r2SCAN+D4 run on AgTe₂ (space group P3̄m1), wavelength: 633, thickness: 10 finished: minimum plasma energy over polarizations = 6.47 eV, principal plasma energy ratio ħω_p,mid/ħω_p,max = 0.84, reflectance at 633 nm = 85 %, −ε1/ε2 at 633 nm = 2.09, L* value = 94, a* (+ red, − green) = -1
HSE06 run on Hf₂Ta₂O₉ (space group P2/m) finished: calculated band gap = 4.21 eV
HSE06 run on 1T-LiVS₂ finished: calculated band gap = 1.44 eV
r2SCAN+rVV10 run on ReTcSe₂S₂ (001) surface (space group P1̄) finished: E_surf = 0.18 J m⁻²